Computed values

| compound | symmetry | system | theory | remark | result |
|---|---|---|---|---|---|
| tetragonal SrC4O4 (strontium squarate) | #119 | - | DFT-r2SCAN | - | theoretical band gap 2.7 eV |
| hexagonal Hf2GeP | #194 | - | DFT-r2SCAN | - | theoretical band gap 0.0 eV |
| tetragonal CsAlSi | #129 | - | DFT-PBEsol | - | minimum eigenvalue of the electron-phonon resistivity tensor ρe-ph at 300 K 42.06 μΩ cm; resistivity anisotropy ρ_max/ρ_min 41.52; phonon contribution to the electrical resistivity at 77 K (Ziman formula) 8.62 μΩ cm; temperature coefficient of the phonon-limited resistivity at 300 K 0.38 % per K; Drude transport lifetime τtr at T = 300 K 14.5 fs; DFT-PBEsol intraband plasma frequency 2.33 eV |
| orthorhombic KHfF5 | #64 | - | DFT-r2SCAN | without LO-TO splitting | ω_max(Γ) 635 1/cm |
| orthorhombic La2UO6 | #71 | - | DFT-r2SCAN | - | volume 14 Å^3/atom |
| rhombohedral Rb3TeO3F3 | #146 | - | DFT-r2SCAN | without LO-TO splitting | ω_max(Γ) 779 1/cm |
| CaPd3Tl2 | P6mm | - | DFT-r2SCAN | - | theoretical band gap 0.0 eV |
| orthorhombic NaNiP3 | #65 | no spin | DFT-r2SCAN | - | mass density 3.66 g/cc; energy of cohesion 3.45 eV atom⁻¹; density of states at the Fermi level 0.37 per eV per atom |